Simulation summary

r2SCAN gives C4HfZr3 (Pm-3m, no. 221) an rms atomic displacement of hafnium per Cartesian direction at 0 K of 0.026 Å, an rms atomic displacement of zirconium per Cartesian direction at 0 K of 0.030 Å and an rms atomic displacement of carbon per Cartesian direction at 0 K of 0.052 Å.
r2SCAN + SOC gives free carriers (electrons) in changchengite (BiIrS) (remark: The undoped crystal's own electrons and holes change the coefficient by 10 μV/K or more up to 10¹⁸ per cm³ at 600 K and up to 10¹⁹ at 900 K, and the second set's often at heavier doping and lower temperature too. Those values hang on the gap, and on giving electrons and holes the same relaxation time. r2SCAN usually makes a gap too narrow. HSE06 gives these bands a gap of 1.20 eV) a highest power factor normalised by the relaxation time at 300 K with a Seebeck coefficient of magnitude no less than 100 microvolts per K of 18 ×10¹⁰ W/(m K² s).